According to G₀W₀@r²SCAN, rhombohedral ZrNb₃C₄ in No. 166 has an excited-electron lifetime at 2 eV from one-shot GW of 8.0 fs, a single-shot GW inelastic MFP of excited electrons at 2 eV of 3.7 nm, a single-shot GW inelastic MFP of excited electrons at 5 eV of 1.51 nm, an inelastic lifetime τ of 2 eV holes in the G0W0 approximation of 12.8 fs and a G0W0 hole inelastic mean free path at 2 eV of 9.2 nm.
At the r²SCAN level, the (010) surface of Sc4BS3 in Cmmm shows a specific surface energy of 0.91 J m-2.